{"compound": "bismuth disulfide", "space_group": "#164", "method": "DFT-LDA", "remark": "doubtful: it includes the strain energy of another functional's geometry", "formation energy from the elements [eV per atom]": -0.19}